Calculated properties

YSc₂Sb (No. 63) / DFT-PBEsol / volumetric mass density 5.07 g cm⁻³ / energy relative to competing phases 17 meV per atom / Fermi-level density of states 1.36 per eV per atom
Ag₁₆Ge₇O₂₀(CO₄) (No. 1) / DFT-HSE06 / volumetric mass density 6.37 g cm⁻³ / energy relative to competing phases 41 meV per atom
Al₃BN₄ (No. 1), no spin / DFT-r2SCAN / volumetric mass density 3.16 g cm⁻³ / E_coh 5.88 eV atom⁻¹
AgBiP₂S₆ (No. 2) / r2SCAN+rVV10 / volumetric mass density 4.33 g cm⁻³ / energy relative to competing phases -11 meV per atom / E_coh 3.47 eV atom⁻¹
Sc3ReSi3 (Pnma) / DFT-r2SCAN / volumetric mass density 5.58 g cm⁻³ / energy relative to competing phases 10 meV per atom / E_coh 5.59 eV atom⁻¹ / Fermi-level density of states 0.32 per eV per atom
LiCu₃ (No. 139) / DFT-r2SCAN / volumetric mass density 7.07 g cm⁻³ / energy relative to competing phases 24 meV per atom / Fermi-level density of states 0.29 per eV per atom
Bi₃Te₄ (No. 166) / rev-vdW-DF2 / volumetric mass density 7.82 g cm⁻³ / energy relative to competing phases 49 meV per atom / Fermi-level density of states 0.49 per eV per atom
CaMg11Pd (C2/m) / DFT-r2SCAN / volumetric mass density 2.32 g cm⁻³ / energy relative to competing phases 25 meV per atom / E_coh 2.06 eV atom⁻¹ / Fermi-level density of states 0.54 per eV per atom